Computed values

r2SCAN run on TiMoC (space group R3m), N substitutional on C (site 2 of 2), site fraction 1/8 finished: lattice constant a = 5.957 Å, lattice constant c = 14.71 Å, mean distance from the doped site to its 6 nearest neighbours = 2.108 Å, change in volume per atom = -0.710 %
PBEsol run on Ca8Al11NiO26 (space group P-4) finished: computed gap between filled and empty levels = 1.111 eV
PBEsol run on brannerite UTi2O6(110) slab, 13.7 Å thick finished: largest spin moment on one atom = 1.449 μB
r2SCAN run on Ti3As (space group I-4), Ge substitutional on As, 12.5% Ge doping finished: density of states within about 0.4 eV of the Fermi level = 0.803 states/eV per atom
r2SCAN run on Ta4C2N(11-20) slab (space group R-3m), 6.2 Å thick finished: mean distance to the nearest neighbour = 2.109 Å, distance between the film's outermost nuclei = 4.684 Å, shortest distance between two atoms = 2.074 Å
mBJ run on Al2PN (space group Cm), O substitutional on P (site 1 of 2), site fraction 1/9 finished: computed widest gap near the Fermi level = 1.512 eV, computed gap between filled and empty levels = 0.240 eV
SOGGA run on Ti3MoN4 (space group C2/m) finished: volume = 9 Å³/atom
MACE-MPA-0 (machine-learned potential) run on CaNiRuGe2 (space group I-4m2) finished: elastic constant C44 = 46.37 GPa, Poisson's ratio (Hill average) = 0.297, longitudinal speed of sound in a polycrystal = 4.740 km/s, transverse speed of sound in a polycrystal = 2.547 km/s, elastic Debye temperature = 325.7 K
PBEsol run on LiVSe2(11-20) slab (space group R3m), 16.8 Å thick finished: ionization potential = 4.5 eV
N12-SX run on ordered Cd0.5Zn0.5S(110) slab (space group Pmn21), 13.7 Å thick finished: computed band gap = 2.9 eV
MACE-MPA-0 (machine-learned potential) run on La2ZnTiO6 (space group P21/c), (010) surface, 11.2 Å film finished: surface energy = 0.9 J/m2
r2SCAN run on KCoCl3, (10-10)-cut slab, approximately 12 Å thick, indexed in the ordered unit cell, with Rb on the outermost K sites finished: computed band gap = 1.3 eV
HSE06 run on RaPo3 (space group P4/mbm), Sb substitutional on Po (6-fold site), site fraction 1/24 (remark: doubtful: it includes the strain energy of another functional's geometry) finished: substitution energy = 1.2 eV
optB86b-vdW run on AgLiCdSiSe2S2 (space group P1) finished: formation energy = -0.7 eV/atom
PET-MAD-S 1.6 (machine-learned potential) run on SrGeSe3 (space group C2/m) finished: lowest optical phonon at the zone centre (negative if imaginary) = 46.23 cm⁻¹
r2SCAN run on beta-KP2BiSe6, Ge substitutional on Bi, site fraction 1/4 finished: substitution energy = 1.5 eV